Simulation summary

(11-20) Al4PBi2Sb surface [P3m1], film thickness 6.5 Å | DFT (PBE) | average nearest-neighbour interatomic distance: 2.591 angstrom | film thickness t from the outermost nuclear positions: 5.142 angstrom | minimum nearest-neighbour distance: 2.322 angstrom
Mg3ZnTe4 (magnesium zinc telluride) [P-43m] | PBE+D3 | hole conductivity effective mass (directional harmonic mean): 0.359 m₀ | mixing energy relative to ZnTe and MgTe in the F-43m structure: 11.08 meV per atom